At the optB88-vdW level, Zr2Al3 (P4/m) shows a DOS within ~0.2 eV of EF of 0.524 states/eV per atom.
At the vdW-DF3-opt2 level, CrB-type VB (Cmcm) shows a DOS within ~0.2 eV of EF of 0.307 states/eV per atom and a ⟨vF⟩ of 3.986 10⁵ m/s.
At the DFT (PBEsol) level, InHgBi2P2 (Pm) shows a DOS within ~0.2 eV of EF of 0.389 states/eV per atom, a GH of 15.44 GPa, a VRH-averaged elastic modulus E of 42.10 GPa, a νH of 0.363, a longitudinal wave velocity of the polycrystalline aggregate of 2.837 km s⁻¹ and a speed of sound (shear waves, polycrystal) of 1.315 km s⁻¹.
According to rMS-RPBEl, NbRuSi (P4/nmm) (on the lattice of NbCoSi) has a DOS within ~0.2 eV of EF of 0.676 states/eV per atom.
At the DFT (r2SCAN) level, Hf3Fe2Ni (P4/mmm) (+3% uniaxial strain along [100], other dimensions held) shows a DOS within ~0.2 eV of EF of 0.805 states/eV per atom and an applied uniaxial stress (σ > 0 for tension) of 8.434 GPa.
At the hybrid DFT (HSE06) level, PtNiSi4 (R-3m) shows a DOS within ~0.2 eV of EF of 0.223 states/eV per atom.
According to hybrid DFT (HSE06), TiSnTe (P4/nmm) has a DOS within ~0.2 eV of EF of 0.279 states/eV per atom.
According to DFT-LDA, CaCu5-type SrPt5 (+2.4% biaxial strain in the (10-10) plane, other dimensions held) has a DOS within ~0.2 eV of EF of 0.681 states/eV per atom.
According to PBEsol+SOC, Mn2SnSe4 (Cmmm) (on the lattice of Mn2SnS4) has a DOS within ~0.2 eV of EF of 0.261 states/eV per atom, a largest atomic spin magnetic moment of 3.907 Bohr magnetons and a maximum on-site orbital magnetic moment (absolute value) of 0.024 Bohr magnetons.
According to MS-PBEl, Au4SnSb (P4/mmm) has a DOS within ~0.2 eV of EF of 0.303 states/eV per atom.
According to LDA (VWN), Ni2CuIn (P4/mmm) has a DOS within ~0.2 eV of EF of 0.345 states/eV per atom and a ⟨vF⟩ of 4.370 10⁵ m/s.
According to optB86b-vdW, Ca2La4Sn2PN (I4/mmm) has a DOS within ~0.2 eV of EF of 0.603 states/eV per atom.
At the OFR2 level, Ca2RhCuGa (Imm2) (at 2 GPa) shows a DOS within ~0.2 eV of EF of 0.496 states/eV per atom.
According to DFT-LDA, CaZr2Ir2 (I4/mmm) has a DOS within ~0.2 eV of EF of 0.695 states/eV per atom.
At the HSE03 level, YPd2Al (P63/mmc) (+3.38% shear strain between [11-20] and [1-100]) shows a DOS within ~0.2 eV of EF of 0.484 states/eV per atom, an E_strained − E_unstrained of 1.340 meV/atom and a τ of 0.901 GPa.
According to MS2, Au2AgGa (I4/mmm) (on the lattice of Pt2AgGa) has a DOS within ~0.2 eV of EF of 0.299 states/eV per atom.
At the DFT-LDA level, InGaTe2 (P4/mmm) (at 1.5 GPa) (remark: doubtful) shows a DOS within ~0.2 eV of EF of 0.457 states/eV per atom and a ⟨vF⟩ of 7.952 10⁵ m/s.
According to SCAN, Ca2GaGe (Amm2) has a DOS within ~0.2 eV of EF of 0.269 states/eV per atom and a ⟨vF⟩ of 4.732 10⁵ m/s.
According to SOGGA, C40 VSi2 has a DOS within ~0.2 eV of EF of 0.588 states/eV per atom.
At the hybrid DFT (HSE06) level, La4SnP (P4/mmm) shows a DOS within ~0.2 eV of EF of 0.626 states/eV per atom.
At the DFT-LDA level, CaMg2Ni2 (I4/mmm) shows a DOS within ~0.2 eV of EF of 0.451 states/eV per atom.
According to PBEsol+D3(BJ), SrMgZnIn2 (I-4m2) has a DOS within ~0.2 eV of EF of 0.446 states/eV per atom.
At the DFT-LDA level, Ta2Ti2Ir3Rh (Fmmm) shows a DOS within ~0.2 eV of EF of 0.971 states/eV per atom.
At the DFT (PBEsol) level, TiNb2WN4 (Pmm2) shows a DOS within ~0.2 eV of EF of 0.204 states/eV per atom, a GH of 215.2 GPa, a VRH-averaged elastic modulus E of 534.8 GPa, a νH of 0.242, a longitudinal wave velocity of the polycrystalline aggregate of 8.020 km s⁻¹ and a speed of sound (shear waves, polycrystal) of 4.678 km s⁻¹.